hafnium indium nitride (Hf2In2N) (P-3m1, #164) | r²SCAN | cell volume per atom 18.2 Å³ per atom
lithium beryllium aluminum nitride (LiBe4AlN4) (C2/m, #12) | HSE | calculated minimum direct band gap 5.80 eV